First-principles data

At the HSE06 level, the (010) surface of MnCu₂Zn₆ [C2/m] (3.8 Å film) (remark: not the ground state; doubtful: it includes the strain energy of another functional's geometry) shows a surface energy of 1.03 J/m².
According to r²SCAN, Ag₄SbAs₃Se₄ [Pm] has a volume of 26.6 Å³ per atom.
According to r²SCAN, bismuth replacing arsenic in CuGa₃As₂Se₂ [P4̄m2] (1 in 8) has a lattice constant a of 4.017 Å, a lattice constant c of 11.31 Å, a mean distance from the doped site to its 4 nearest neighbours of 2.630 Å and a change in volume per atom of 2.294 %.
According to r²SCAN, platinum replacing silver in La₂AgCu [Pmn2₁] (1 in 8) has a substitution energy of -2.21 eV.